DFT results

* SiH3CH3 adsorbed on Mo(110): detailed balance with unit sticking on RPBE//rev-vdW-DF2 (remark: the same calculation in rev-vdW-DF2 missed its lab check on binding energies; some starts fell apart, so it may be short-lived) log10 of the thermal desorption rate constant k<sub>des</sub> in s⁻¹ at 200 °C 3.9, log10 of the thermal desorption rate constant k<sub>des</sub> in s⁻¹ at 300 °C 6.1, log10 of the thermal desorption rate constant k<sub>des</sub> in s⁻¹ at 400 °C 7.7